DFT results

Crystal  Space group  Case  Functional  Remark  Result
an antiparallel bilayer of H-WTe2 on GaS in AbbA CbC stacking  -  sites lettered from the bottom, anions in capitals, strained to a common lattice  rev-vdW-DF2  not checked against measurements; sensitive to the choice of valence shells  ΔE vs. AbbA BaB stacking 14.57 meV per unit cell; interlayer distance between facing atomic planes 3.348 Å
atomic H adsorbed on Ru(10-15) precovered with 1.2 dmpd per nm²  -  1.69 nm² cell, dmpd: 2,4-dimethylpentadienyl  rev-vdW-DF2  this method missed its lab check on clean surfaces  energy of formation from H2(g) -0.64 eV
diffusion of the pair of substitutional Ru and a vacancy on Ni sites along the Σ5 (310)[001] symmetric tilt grain boundary in CsCl-type NiAl  -  -  r²SCAN  not checked against measurements  E_segr vs the same defect in bulk NiAl (<0 = bound) -0.39 eV
diffusive transport of palladium in the bulk of rhodium  -  -  GGA-PBEsol  the same calculation in r2SCAN missed its lab check  ΔE_sub of Pd relative to the most stable Pd state there 0.00 eV; excess energy of the Pd_Rh–V_Rh defect complex over the most favorable Pd state there 1.94 eV
rock-salt MgO  -  complex formed by a Ti substitutional on Mg and a Li substitutional on Mg, charge 0, spin 1/2, about Cs symmetry, nucleus: O with 5 Mg at 2.11 to 2.13 Å and 1 Ti at 2.13 Å, 2.13 Å from the atom with the most spin  DD-PBE0 on HSE06 geometries  -  ¹⁷O isotropic hyperfine coupling constant 0.72 MHz; axial component of the ¹⁷O hyperfine tensor, (A∥ − A_iso)/2 -3.36 MHz; ¹⁷O nuclear quadrupole coupling e²Qq/h -0.72 MHz; Voronoi atomic spin population ρ 0.024 electrons
the gas-phase ion-pair formation e⁻ + La(NMe2)3 → La(NMe2)2⁺ + NMe2⁻ + e⁻  -  -  PBE0-D3(BJ)//ωB97X-D3(BJ)  not checked against measurements  0 K thermochemical threshold energy 7.47 eV
Pca2_1 HfO2 (101) slab in vacuum (8 cation layers)  -  polarization along c, 1 Cl⁻ adsorbed on the positive surface and 1 H⁺ on the negative surface per 36 Å² cell  r2SCAN+rVV10  not checked against measurements; the bare film is only metastable  E_ads per charge pair put on the faces of the bare film by taking up HCl (negative if favourable) -4.107 eV
otherwise clean InN(10-10)  -  reaction SiH3* + H* → SiH2* + H2(g) (elimination from an adsorbed fragment; the group's H leaves with the other site's H) at two bonded surface atoms (In-H and N-SiH3), 1.61 nm² cell  r2SCAN+rVV10  not checked against measurements; no saddle was found  energy barrier 2.17 eV
β-Si3N4  P63/m, hexagonal  complex formed by a P substitutional on Si and a Ge substitutional on Si, total magnetization (μB): 0 for q = -1, 1 for q = -2, metastable minimum for q = -2  DD-r2SCAN  it has rearranged away from the named sites; one charge is never the lowest (negative U); such values missed their lab check  full width at half maximum of the emission band at 0 K for hole capture at charge -2 0.67 eV
amorphous Ti37Al27C36 with one added Pt atom  -  relaxed from the largest voids, site-averaged  r²SCAN  this method missed its lab check; a learned potential made the glass; an estimate, as the glass settled further at some sites; single hops understate the barrier to diffusion  saddle-point energy of the lowest-barrier hop relative to bulk Pt -0.72 eV
(0001)-oriented AlN with three-quarters of a monolayer of fluorine atoms, referenced to the topmost aluminum layer  -  surface Al atom (bonded to 3 N, and to N of the adsorbate; 1.7 Å below the adsorbate-free surface's top heavy atom) beside intact adsorbed HNMe2, areal coverage of 1.00 per square nanometer  r2SCAN ΔSCF on r2SCAN+rVV10 geometries  its lab check passed, but had no case like this; the slab has an unscreened polarization field; a bond of the surface opens  final-state (screening) contribution to the Al 2p3/2 binding energy shift from the substrate line 0.15 eV
NiSi2  Fm-3m, cubic  F diffusing interstitially  PBEsol + harmonic transition-state theory on rescaled r2SCAN geometries and vibrations  not checked against measurements; most of the impurity would be trapped at vacancies, so a measured diffusivity would be lower  log10 diffusivity (m²/s, T = 100 °C) -21.3; log10 diffusivity (m²/s, T = 400 °C) -14.6; log10 diffusivity (m²/s, T = 800 °C) -11.5; activation energy for diffusion from the Arrhenius slope at 400 °C 1.12 eV; log10 of the diffusion pre-exponential factor D_0 (m²/s) at 400 °C -6.2